DFT results

At the DFT (r2SCAN) level, Al₂LaN₃ (Cmc2₁) (remark: without LO-TO splitting) shows a top optical phonon of 761 cm⁻¹.

According to DFT (r2SCAN), WHfCs₂B₂O₉ (Pna2₁) (remark: without LO-TO splitting) has a top optical phonon of 1468 cm⁻¹.